r2SCAN gives vacancy-mediated Sn diffusion in hexagonal molybdenum monocarbide (P-6m2, hexagonal) (C sublattice, paired with V_C, rich limits at the elemental references or the onset of spontaneous vacancy formation, other compounds not considered) (remark: this method missed its lab check; an upper bound; diffusion in real samples may be far faster) an activation energy for diffusion including vacancy formation in the molybdenum-rich limit of 4.30 eV and an activation energy for diffusion including vacancy formation in the carbon-rich limit of 4.73 eV.
r²SCAN+rVV10//rev-vdW-DF2 gives solid Ti(C12H21Si)2(NH2) (C12H21Si has SMILES Cc1c(C)c([Si](C)(C)C)[c-](C)c1C) (P-1 phase, molecular solid, 2 formula units in each primitive cell) (remark: the same calculation in rev-vdW-DF2 missed its lab check on differences between like compounds) a vibrationless sublimation energy Δ_subE at 0 K of 157.7 kJ mol⁻¹ and a ΔH_subl at 298 K (est., static energy less 2RT) of 152.7 kJ mol⁻¹.
G0W0@ωB97X-D3(BJ)//ωB97X-D3(BJ) gives gaseous Ga(acac)3 (name: tris(acetylacetonato)gallium) (remark: not checked against measurements) a binding energy of the occupied level numbered 14 from the HOMO, degenerate sets counted once of 14.4 eV, a binding energy of the occupied level numbered 15 from the HOMO, degenerate sets counted once of 14.8 eV, a binding energy of the occupied level numbered 16 from the HOMO, degenerate sets counted once of 15.0 eV, a binding energy of the occupied level numbered 17 from the HOMO, degenerate sets counted once of 15.7 eV, a binding energy of the occupied level numbered 18 from the HOMO, degenerate sets counted once of 15.9 eV and a binding energy of the occupied level numbered 19 from the HOMO, degenerate sets counted once of 16.1 eV.
r2SCAN predicts that a Ga atom (bonded to 4 O at 1.81 to 1.90 Å) (the 3rd highest in coupling of 3 such) in amorphous In-Ga-Zn oxide (In:Ga:Zn = 1:4:1) (defect-free, quenched sample 6) (remark: such values missed their lab check; a learned potential made the glass; the sign means little, as η is near 1) has a nuclear quadrupole coupling constant C_Q of ⁷¹Ga of -16.7 MHz and an electric field gradient asymmetry parameter of 0.94.
optB88-vdW//rev-vdW-DF2 predicts that the PF(a) → F(a) + P(a) dissociation step on the Co/Si-terminated CoSi2(110) facet (remark: not checked against measurements) has a ΔE of reaction with adsorbates at infinite separation of -1.29 eV.
rev-vdW-DF2 predicts that the reaction Co(tmeda)Cl* + Al(CH3)3Cl* → Co(tmeda)(CH3)Cl* + Al(CH3)2Cl* on Co(0001) (tmeda: tetramethylethylenediamine) (remark: this method missed its lab check; a pose with a barely broken bond is lower; a bond is so stretched that an adsorbate may be little more than its pieces; the barrier may be far too high, as the path may not begin at the reactant's lowest pose; the path's real top is probably higher; only an estimate, as no saddle converged; a reactant or product has no intact minimum) has an energy barrier measured from the isolated adsorbed reactants of 1.08 eV.
rev-vdW-DF2 predicts that the C in-diffusion saddle point at the (10-11)-oriented Ru surface (between the most stable adsorbed and absorbed (≤ 2.15 Å deep) states of C, at 1.5 atoms/nm²) has a frozen-host vibration frequency of the carbon atom for the softer of its two modes transverse to the path of 291 cm-1 and a higher of the two C vibrational frequencies perpendicular to the path (host atoms fixed) of 793 cm-1.
DD-r²SCAN gives a C–Zn defect pair (C(i)–Zn(Si)) in diamond cubic silicon (Fd-3m, cubic) (net spin moment: 1 μB for charge +1, 0 μB for charge 0) (remark: it has rearranged away from the named sites; the same atoms are lower as another defect; such values missed their lab check) a Franck–Condon energy E_FC in final charge state +1, from the ground-state geometry of initial charge state 0 of 0.24 eV, a dimensionless Huang–Rhys coupling constant S for the defect relaxing in charge state +1 from its charge 0 geometry of 21, an effective phonon frequency ħΩ for charge state +1 in the +1/0 configuration coordinate diagram of 11 meV, a Franck–Condon energy E_FC in final charge state 0, from the ground-state geometry of initial charge state +1 of 0.28 eV, a dimensionless Huang–Rhys coupling constant S for the defect relaxing in charge state 0 from its charge +1 geometry of 24 and an effective phonon frequency ħΩ for charge state 0 in the +1/0 configuration coordinate diagram of 11 meV.
optB88-vdW//rev-vdW-DF2 predicts that OH adsorbed on Mo(321) in the presence of 1.2 preadsorbed ethylbenzene molecules per nm² (1.67 nm² cell, PhEt: ethylbenzene) (remark: the same calculation in rev-vdW-DF2 missed its lab check on clean surfaces; the clean surface's cell may differ in width) has a shift in adsorption energy vs. the clean surface (positive if weaker) of 0.02 eV.
PBEsol predicts that the band of the O-H stretch of hydrogen-bonded OH bonded to Hf and Si (the higher in wavenumber of 2 such; one mode per cell) at the reacting site after the step O-H* + HfCl4 → O-HfCl3* + HCl on α-quartz SiO2(10-10) with a vicinal silanol density of 7.6 nm⁻² (in-plane cell area of 1.3 nm²) (remark: such values missed their lab check in r2SCAN+rVV10; the product may have lower forms) has an ω_harm of 3317 cm-1.
r²SCAN on HSE06 geometries gives an Y–N defect pair (Y(Ti)–N(O)) in anatase titanium dioxide (charge -1, spin 1/2, about C2v symmetry, nucleus: N with 2 Ti at 1.97 Å and 1 Y at 2.34 Å, part of the defect and with the most spin) (remark: this charge is never the stable one; in a test radical the isotropic part was over 25% off the all-electron value) an isotropic part of the nitrogen-14 hyperfine tensor of 42.5 MHz and a nitrogen-14 anisotropic hyperfine parameter (A∥ − a)/2 of 36.2 MHz.
r2SCAN predicts that an O atom (bonded to 3 In; 2.84 Å from the defect) at an O vacancy holding one H (charge -1; as H on metal; the missing O was bonded to 3 In and 1 Ga; nearest metals In at 2.1 Å, In at 2.2 Å, Ga at 2.5 Å, In at 2.7 Å and In at 3.6 Å) in amorphous InGaO_x (In/Ga = 3/1) (remark: such values missed their lab check; a learned potential made the glass; it may ionize in a larger cell; metals trap two of the electrons, and in HSE06 such forms are almost never as stable as charge +1) has a NQCC C_Q for ¹⁷O of 5.20 MHz and an electric field gradient asymmetry parameter of 0.53.
r2SCAN gives Zn replacing Hf near the interface of an amorphous HfO2 layer on amorphous InGa3Zn2O8 (at a depth of 1.7 Å in amorphous HfO2 from interface 1, 6-fold coordinated by O) (remark: one site in one model; involves a charge at which the stack's own anions bond to each other; not converged with the cell's size; the same calculation in HSE06 missed its lab check) a U_eff = E(q+1) + E(q−1) − 2E(q) at q = -1 of -0.64 eV.
DD-PBE0 on HSE06 geometries gives a N–Mn defect pair (N(i)–Mn(Ga)) in wurtzite gallium nitride (charge 0, spin 5/2, about C1 symmetry, nucleus: Ga with 4 N at 1.85 to 1.92 Å, 3.62 Å from the atom with the most spin) (remark: a state with opposed spins is lower; not HSE06's ground state; the isotropic part lacks core polarization) a gallium-69 contact hyperfine constant of -19.9 MHz and a ⁶⁹Ga anisotropic hyperfine parameter b (A∥ = a + 2b) of -1.35 MHz.
HSE06 on r²SCAN geometries predicts that a Zn atom (neighbours O at 1.99, 2.00 and 2.02 Å; H at 1.67 Å; nearest metal Zn at 3.02 Å; 1.67 Å from the defect) at interstitial H (charge -1; as H on metal; nearest metals Zn at 1.7 Å, In at 2.0 Å, Zn at 2.5 Å, In at 3.1 Å and In at 3.3 Å) in amorphous InZnO_x (In/Zn = 2/1) (remark: such values missed their lab check; a learned potential made the glass; usually not the lowest form at this charge; includes a lasting rearrangement of the glass) has a ⁶⁷Zn NQCC (C_Q) of -16.1 MHz and an electric field gradient asymmetry parameter of 0.79.
r2SCAN predicts that an Co atom dissolved interstitially in amorphous ZrO2 (in charge state +1, mean value across supercells) (remark: a learned potential made the glass) has a Bader charge of Co in the initial state of the migration of 0.88 e, a N↑ − N↓ in the initial state of migration of 2 μB, a distance from Co to its nearest atom at the start of migration of 1.97 Å and an E_strain of the glass (initial state of migration) of 0.80 eV.
RPBE//rev-vdW-DF2 predicts that the reaction AlH2F* → AlHF* + H* on Al-terminated NiAl(100) has a barrier height from the adsorbed reactant to the transition state of 0.39 eV and a TS energy vs. gas-phase reactant of -1.80 eV.
LAK + Landauer transport gives two CsCl-type IrAl(110) electrodes joined by 15.8 O atoms per nm² (bottom-to-top order, close-packed directions parallel) (remark: the same calculation in r2SCAN missed its lab check on sharp joins of pure metals; an idealized interface; a lower structure may exist) a resistance-area product of 225 fΩ m², a mean electron reflection probability of 98.4 % and a G/A (Landauer) of 0.004376 ×10¹⁵ S/m².
HSE06-D3(BJ)//r²SCAN+rVV10 gives the reaction O-H* + (O)2HfCl2* → (O)3HfCl* + HCl (later ligand exchange; following O-H* + HfCl4 → O-HfCl3* + HCl and then O-H* + O-HfCl3* → (O)2HfCl2* + HCl; the grafted Hf is bonded to two O and one OH of the surface) on hydroxylated α-Al2O3(0001), with 15.3 bridging OH per nm² (1.37 nm² cell) (remark: r2SCAN+rVV10 missed its lab check on barriers; a lower path may exist; may be largely strain; the saddle may be that of another motion) a forward reaction barrier, E_a,fwd of 2.00 eV and a reverse activation energy from an intermediate of 0.10 eV.
HSE06 gives missing O atom near the interface of amorphous ZrO2 with amorphous Al2O3 (at a depth of 2.0 Å in amorphous ZrO2 from interface 1, 3-fold coordinated by Zr) (remark: one site in one model; the glass itself may hold the carrier; the defect moves or rebonds away from this site; not converged with the cell's size; a lower structure may be missing; this method missed its lab check; includes rebonding) a configuration coordinate displacement ΔQ for the +2/0 transition of 17.1 amu^½ Å.
r²SCAN (VASP) predicts that Cd on Ag's site at the coherent twin boundary on (111) in Ag (Fm-3m) has a cadmium Bader net charge at the nearest site to the fault plane of 0.3 e, a distance from Cd on the site closest to the fault plane to its nearest Ag neighbor of 2.919 Å, an off-center displacement of Cd at the site closest to the fault plane of 0.00 Å, a Bader charge on Cd in the bulk-like region far from the fault of 0.3 e, a d_min(Cd–Ag) far from the fault of 2.918 Å and an off-center displacement of Cd far from the fault of 0.00 Å.
RPBE on rescaled r²SCAN geometries gives cleavage on the (10-10) plane of Cd (P63/mmc) (cut between atomic planes 1.71 Å apart) (remark: not checked against measurements; may depend on the slab's thickness) a Griffith work of fracture after relaxation in a 1×1 in-plane cell (both fracture surfaces together) of 0.566 J/m2.
r²SCAN-D4/SMD//B3LYP-D4 gives the aqueous cleavage of the Si-Si bond of SiH(OH)2-SiH3 (a cluster model of silicon) by NH2O⁻ (3 further explicit waters, etchant at 1 mol/L, associative path) (remark: this method missed its lab check) a Gibbs free energy of activation ΔG‡ at 25 °C for the greatest climb from the reactants or any previously reached minimum of 41.7 kJ mol⁻¹ and a base-10 logarithm of the per-bond Eyring rate in s⁻¹ at 25 °C and an etchant concentration of 1 mol L⁻¹ of 5.5.
r²SCAN on PBEsol geometries gives randomly placed F atoms on Al sites in Al (Fm-3m) (12.0 per 100 lattice sites) (remark: the lattice partly rebuilt itself on relaxing) an approximate Al share of the projected DOS at the Fermi level of 94 % and an approximate F share of the projected DOS at the Fermi level of 6 %.
HSE06 gives a Si-for-Cd substitution in cubic Mg3CdTe4 (P-43m, cubic) (ordered alloy) (remark: spin-orbit coupling matters here, and is left out; the host's gap may be too narrow) a (+2/+1) double donor level above the valence band of 1.20 eV, a (+2/+1) double donor level below the conduction band of 1.56 eV, a (+1/0) donor level above the valence band of 1.44 eV and a (+1/0) donor level below the conduction band of 1.31 eV.
r2SCAN gives interstitial P in hexagonal tantalum nitride (P-62m, hexagonal) (competing low-energy geometry, P_N plus the kicked-out N in an off-lattice position, P coordination: 5 Ta + 3 N, d(P–nearest ideal N site) = 0.19 Å) a d_min(P-Ta) of 2.22 Å and a d_min(P-N) of 2.49 Å.
HSE06 predicts that Li on Ga's site next to N on O's site in beta-Ga2O3 (C2/m) (charge +1, spin 1, on the Ga site with 4 O at a mean 1.84 Å and the O site with 3 Ga at a mean 1.91 Å, about C1 symmetry, nucleus: Ga with 4 O at 1.80 to 1.99 Å, 2.74 Å from the atom with the most spin) has a ⁶⁹Ga nuclear quadrupole coupling eQV_zz/h of 59.9 MHz, an asymmetry parameter η of 0.71, an atomic spin population (Voronoi partitioning) of 0.026 electrons, a PAW-sphere s spin population of the atom of 0.007 electrons, a local p-channel spin population (PAW-sphere projection) of 0.019 electrons and a d contribution to the site's PAW-sphere spin magnetisation of 0.005 electrons.
LDA gives antipolar o-Hf0.25Zr0.75O2 (Pbca) with Si substituted at 3.12% of the cation sites (fully relaxed Zr24Hf7SiO64 supercell, one special quasi-random structure) (remark: not checked against measurements) a min(a_pc, b_pc, c_pc) of 4.967 Å, a length of the middle pseudocubic axis of 5.021 Å and a largest pseudocubic lattice parameter of 5.186 Å.
r2SCAN predicts that Tc on a lattice site in cubic carbon (Fd-3m, cubic) (net spin moment: 2 μB for charge +1, 1 μB for charge 0) (remark: such values missed their lab check) has a Franck–Condon energy E_FC in final charge state +1, from the ground-state geometry of initial charge state 0 of 0.04 eV, a dimensionless Huang–Rhys coupling constant S for the defect relaxing in charge state +1 from its charge 0 geometry of 0.42, an effective phonon frequency ħΩ for charge state +1 in the +1/0 configuration coordinate diagram of 96 meV, a Franck–Condon energy E_FC in final charge state 0, from the ground-state geometry of initial charge state +1 of 0.04 eV, a dimensionless Huang–Rhys coupling constant S for the defect relaxing in charge state 0 from its charge +1 geometry of 0.42 and an effective phonon frequency ħΩ for charge state 0 in the +1/0 configuration coordinate diagram of 97 meV.
ωB97M-V/SMD//B3LYP-D4 gives the second intermediate in the aqueous oxidation of the Al-As bond of AlCl2(H2O)-AsH2 (a cluster model of AlAs) by H2O2 (3 further explicit waters, etchant at 1 mol/L, multistep oxidation; at this point: with the bond whole and a new group other than water on the metal) an Al(central)–As(leaving) Wiberg index of 0.42, an IAO partial charge of the central Al of 1.08 e and an IAO charge on the leaving As of 0.28 e.
r2SCAN gives an O atom (bonded to 2 Ga and 2 Zn at 1.91 to 2.12 Å) in amorphous Ga-Zn oxide (Ga:Zn = 5:1) (defect-free, quenched sample 4) (remark: such values missed their lab check; a learned potential made the glass) a NQCC C_Q for ¹⁷O of -2.32 MHz and an electric field gradient asymmetry parameter of 0.62.
ωB97M-V/SMD//B3LYP-D4 predicts that the third TS in the aqueous-phase cleavage of the Si-Ge bond of SiH(GeH3)(OH)-GeH3 (a cluster model of SiGe) by HF2⁻ anion with NH4⁺ cation (3 further explicit waters, etchant at 1 mol/L, its parts already together, associative path; at this point: 3 H transfers) has an IAO partial charge of the central Si of 1.30 e and an IAO charge on the leaving Ge of -0.14 e.